Computed values

Compound & Symmetry & System & Functional & Remark & Result \\
\hline
GaAl6P2As5 & R3m & substitutional silicon on the aluminum site (site 6 of 6), 1-in-18 replacement & r2SCAN & doubtful & net μ_spin per cell 0.378 μ_B; maximum site-projected spin moment 0.065 μ_B \\
BaCa2P2 & P-3m1 & (10-11) facet, 14.5 Å thick film & HSE06 & - & conduction band minimum below the vacuum level 1.47 eV \\
Ruddlesden-Popper Ba2ZrO4 & I4/mmm & (1 0 0) facet, 8.3 Å thick film & rigid-ion Morse (force field) & - & γ_surf 1.20 J m⁻² \\
barium peroxide (BaO2) & Cmce & neutral oxygen monovacancy (site 2 of 2), 24-atom supercell, O-rich conditions & r²SCAN+D3(BJ)-ATM & - & formation energy 0.97 eV \\
Na4NpO5 & I4/m & - & PBE0 & - & calculated E_LUMO − E_HOMO 4.796 eV; maximum site-projected spin moment 0.994 μ_B \\
TiAl6 & C2/m & (100) surface, 14.2 Å film & LDA & - & electronic DOS in a window of about ±0.2 eV centered on the Fermi energy 0.583 states/eV per atom \\
K2YSbS4 & P2/m & neutral copper in an interstitial position, 32 atoms/cell & DD-r²SCANH & - & calculated E_LUMO − E_HOMO 1.391 eV; net μ_spin per cell 1 μ_B; maximum site-projected spin moment 0.215 μ_B \\
Pb4SSe2Te & R3m & (11-20) facet, 6.5 Å thick film & r2SCAN & - & γ_surf 0.45 J m⁻² \\